GAM run on CoNi3Cu2(110) surface (P4mm), slab thickness = 3.5 Å finished: electronic DOS in a window of about ±0.2 eV centered on the Fermi energy = 1.473 states/eV per atom, largest atomic spin magnetic moment = 1.957 Bohr magnetons